formula  symmetry  system  theory  remark  surface energy σ [J/m2]  experimental value
monoclinic FeKSe2  C2/c, no. 15  (001) face, 10.4 Å film  PBE  not the ground state  0.42  -
body-centered tetragonal indium  -  (110) face, 21.9 Å film  PET-OMat-S (machine-learned potential)  -  0.29  In (I4/mmm): mean surface energy = 0.63 J/m² (generally measured just below the melting point)
trigonal ZnIr2Si2  P-3m1, no. 164  (0001) face, 11.0 Å film  PET-MAD-S 1.6 (machine-learned potential)  -  1.55  -
rhombohedral TaHfC2  R-3m, no. 166  (11-20) face, 9.5 Å film  PBE  doubtful: it includes the strain energy of another functional's geometry  3.66  -
tetragonal zirconium titanate  I-4m2, no. 119  (100) face, 7.7 Å film  rigid-ion Morse (force field)  -  1.76  -
Cu2TlSe2  I4/mmm  (101) surface, 11.0 Å film  PET-OMAD-S (machine-learned potential)  -  0.37  -
hexagonal Sb2InP3  P-6m2, no. 187  (11-20) face, 9.3 Å film  PBE  -  0.15  -
VWGe2Si2  Cmmm  (010) surface, 16.1 Å film  PBEsol  doubtful: it includes the strain energy of another functional's geometry  1.99  -
CrB-type strontium monosilicide  -  (001) face, 16.2 Å film  PET-OMAD-S (machine-learned potential)  -  0.68  -
β-Hg  I4/mmm  (110) surface, 13.4 Å film  PBEsol  -  0.27  -
Bi3Sb  Cm  (010) surface, 6.8 Å film  PET-OMAD-S (machine-learned potential)  -  0.54  -
cubic SrBa3  Fm-3m, no. 225  (110) face, 10.3 Å film  PBE+D3(BJ)  doubtful: it includes the strain energy of another functional's geometry  0.41  -
Ni2Cu5  C2/m  (100) surface, 12.3 Å film  PBEsol  -  2.10  -
trigonal Nb2N3  P-3m1, no. 164  (10-10) face, 7.8 Å film  PBEsol  -  2.24  -
trigonal ZnCdSeTe  P3m1, no. 156  (11-20) face, 6.4 Å film  revPBE  doubtful: it includes the strain energy of another functional's geometry  0.10  -
tetragonal Al3Rh  P4/mmm, no. 123  (110) face, 10.1 Å film  WC  -  1.74  -